According to PBE0-D3(BJ)//ωB97X-D3(BJ), the gas-phase ion-pair formation e⁻ + GaMe2(O2CH) → GaMe2⁺ + O2CH⁻ + e⁻ (remark: not checked against measurements) has a reaction threshold energy from thermochemistry at 0 K of 7.45 eV.

At the ωB97M-V//ωB97X-D3(BJ) level, the gas-phase dissociative electron attachment e⁻ + WO2I → WOI + O⁻ (remark: not checked against measurements) shows a reaction threshold energy from thermochemistry at 0 K of 5.50 eV.

At the PBE0-D3(BJ)//ωB97X-D3(BJ) level, the gas-phase ion-pair formation e⁻ + Ta(NEt)F3 → TaF3⁻ + NEt⁺ (rearranged) + e⁻ (remark: not checked against measurements) shows a reaction threshold energy from thermochemistry at 0 K of 11.94 eV.

At the CCSD(T)//ωB97X-D3(BJ) level, the gas-phase ion-pair formation e⁻ + Ta(NMe2) → Ta⁺ + NMe2⁻ + e⁻ (remark: not checked against measurements; an atom's spin-orbit lowering may be too small) shows a reaction threshold energy from thermochemistry at 0 K of 10.69 eV.

According to CCSD(T)//ωB97X-D3(BJ), the gas-phase ion-pair formation e⁻ + HfEt(NMe2) → Hf(NMe2)⁺ + C2H5⁻ + e⁻ (remark: not checked against measurements; the spin-orbit correction may lower a closed shell slightly too much; spin-contaminated) has a reaction threshold energy from thermochemistry at 0 K of 9.00 eV.

According to PBE0-D3(BJ)//ωB97X-D3(BJ), the gas-phase dissociative electron attachment e⁻ + PH2(OiPr) → PH(OiPr)⁻ + H (remark: not checked against measurements) has a reaction threshold energy from thermochemistry at 0 K of 2.39 eV.

At the B2GP-PLYP-D3(BJ)//ωB97X-D3(BJ) level, the gas-phase dissociative ionization e⁻ + SiMeCl2 → SiMeCl + Cl⁺ + 2 e⁻ (remark: not checked against measurements) shows a reaction threshold energy from thermochemistry at 0 K of 16.26 eV.

According to ωB97M-V//ωB97X-D3(BJ), the gas-phase dissociative electron attachment e⁻ + Si(OMe)3(OEt) → Si(OMe)2(OEt)⁻ + OCH3 (remark: not checked against measurements) has a reaction threshold energy from thermochemistry at 0 K of 3.81 eV.

According to PBE0-D3(BJ)//ωB97X-D3(BJ), the electron-attachment-induced fragmentation of vapor-phase InF2I into InFI⁻ and neutral F (remark: not checked against measurements) has a reaction threshold energy from thermochemistry at 0 K of 1.10 eV.

According to ωB97M-V//ωB97X-D3(BJ), the electron-attachment-induced fragmentation of vapor-phase IrH(CO)3 into Ir(CO)3⁻ and neutral H (remark: not checked against measurements) has a reaction threshold energy from thermochemistry at 0 K of 0.98 eV.

According to CCSD(T)//ωB97X-D3(BJ), the gas-phase reaction e + ReO3F → ReO3 + F⁺ + 2e (remark: not checked against measurements; some of this molecule's thresholds have a large triples correction) has a reaction threshold energy from thermochemistry at 0 K of 22.71 eV.

At the ωB97M-V//ωB97X-D3(BJ) level, the gas-phase dissociative ionization e⁻ + Si(O)HMe → SiHMe⁺ + O + 2 e⁻ (remark: not checked against measurements) shows a reaction threshold energy from thermochemistry at 0 K of 14.70 eV.

At the ωB97M-V//ωB97X-D3(BJ) level, the gas-phase dissociative ionization e⁻ + TaEtCl → TaEt + Cl⁺ + 2 e⁻ (remark: not checked against measurements; a ground state's spin is unsure) shows a reaction threshold energy from thermochemistry at 0 K of 18.18 eV.

At the PBE0-D3(BJ)//ωB97X-D3(BJ) level, the gas-phase dissociative electron attachment e⁻ + CF3CH2CHF2 → CF3CH2CHF + F⁻ (parent molecule: 1,1,1,3,3-pentafluoropropane) (remark: not checked against measurements) shows a reaction threshold energy from thermochemistry at 0 K of 1.72 eV.

According to r²SCAN-D4//ωB97X-D3(BJ), the gas-phase dissociative ionization e⁻ + SiH3(CH2SiMe3) → SiH3⁺ + CH2SiMe3 + 2 e⁻ (remark: not checked against measurements) has a reaction threshold energy from thermochemistry at 0 K of 11.78 eV.

At the r²SCAN-D4//ωB97X-D3(BJ) level, the gas-phase DEA reaction TeOF3 + e⁻ → TeOF2 + F⁻ (remark: not checked against measurements) shows a reaction threshold energy from thermochemistry at 0 K of -1.21 eV.

According to r²SCAN-D4//ωB97X-D3(BJ), the gas-phase DEA channel MnH(CO)2 + e⁻ → MnH(CO)⁻ + CO (remark: not checked against measurements; a ground state's spin is unsure) has a reaction threshold energy from thermochemistry at 0 K of 0.25 eV.

At the PBE0-D3(BJ)//ωB97X-D3(BJ) level, the gas-phase DEA reaction HNO + e⁻ → NO + H⁻ (remark: not checked against measurements) shows a reaction threshold energy from thermochemistry at 0 K of 1.29 eV.

At the r²SCAN-D4//ωB97X-D3(BJ) level, the gas-phase dissociative ionization e⁻ + SiF3(NCO) → SiF2(NCO) + F⁺ + 2 e⁻ (remark: not checked against measurements) shows a reaction threshold energy from thermochemistry at 0 K of 24.35 eV.

According to PBE0-D3(BJ)//ωB97X-D3(BJ), the gas-phase dissociative electron attachment e⁻ + SiH3(CH2Ph) → SiH3 + CH2Ph⁻ (remark: not checked against measurements) has a reaction threshold energy from thermochemistry at 0 K of 2.23 eV.

According to PBE0-D3(BJ)//ωB97X-D3(BJ), the gas-phase reaction e + SiHFBrI → SiHBrI + F⁺ + 2e (remark: not checked against measurements) has a reaction threshold energy from thermochemistry at 0 K of 23.56 eV.

According to CCSD(T)//ωB97X-D3(BJ), the reaction B(PH3)(g) + e⁻ → B⁺(g) + PH3(g) + 2e⁻ (remark: not checked against measurements; a ground state's spin is unsure) has a reaction threshold energy from thermochemistry at 0 K of 8.61 eV.

According to ωB97M-V//ωB97X-D3(BJ), the gas-phase ion-pair formation e⁻ + HfHCl → HfH⁺ + Cl⁻ + e⁻ (remark: not checked against measurements; spin-contaminated) has a reaction threshold energy from thermochemistry at 0 K of 8.38 eV.

At the B2GP-PLYP-D3(BJ)//ωB97X-D3(BJ) level, the gas-phase dissociative electron attachment e⁻ + AsH2(tBu) → AsH2⁻ + tBu (remark: not checked against measurements) shows a reaction threshold energy from thermochemistry at 0 K of 1.26 eV.

At the B2GP-PLYP-D3(BJ)//ωB97X-D3(BJ) level, the gas-phase reaction e + MoClBr3 → MoClBr2 + Br⁺ + 2e (remark: not checked against measurements) shows a reaction threshold energy from thermochemistry at 0 K of 14.70 eV.

According to B2GP-PLYP-D3(BJ)//ωB97X-D3(BJ), the gas-phase ion-pair formation e⁻ + ZnEt(NHtBu) → ZnEt⁻ + NHtBu⁺ (rearranged) + e⁻ (remark: not checked against measurements) has a reaction threshold energy from thermochemistry at 0 K of 7.52 eV.

At the PBE0-D3(BJ)//ωB97X-D3(BJ) level, the reaction SbCl3(PH3)(g) + e⁻ → SbCl2(PH3)⁺(g) + Cl⁻(g) + e⁻ (remark: not checked against measurements) shows a reaction threshold energy from thermochemistry at 0 K of 6.60 eV.

At the r²SCAN-D4//ωB97X-D3(BJ) level, the gas-phase dissociative ionization e⁻ + HfEtCl → HfCl + C2H5⁺ + 2 e⁻ (remark: not checked against measurements; the spin-orbit correction may lower a closed shell slightly too much) shows a reaction threshold energy from thermochemistry at 0 K of 11.18 eV.

At the r²SCAN-D4//ωB97X-D3(BJ) level, the gas-phase dissociative electron attachment e⁻ + GaMe2(NMe3) → GaMe(NMe3) + CH3⁻ (remark: not checked against measurements) shows a reaction threshold energy from thermochemistry at 0 K of 1.82 eV.

According to r²SCAN-D4//ωB97X-D3(BJ), the gas-phase ion-pair formation e⁻ + Ru(OAc) → Ru⁺ + OAc⁻ + e⁻ (remark: not checked against measurements; an atom's spin-orbit lowering may be too small) has a reaction threshold energy from thermochemistry at 0 K of 7.98 eV.

According to B2GP-PLYP-D3(BJ)//ωB97X-D3(BJ), the gas-phase dissociative ionization e⁻ + Sn(OAc)2 → Sn(OAc)⁺ + OAc + 2 e⁻ (remark: not checked against measurements) has a reaction threshold energy from thermochemistry at 0 K of 10.73 eV.

At the PBE0-D3(BJ)//ωB97X-D3(BJ) level, the gas-phase dissociative electron attachment e⁻ + MoCpF → MoCp⁻ + F (remark: not checked against measurements) shows a reaction threshold energy from thermochemistry at 0 K of 5.41 eV.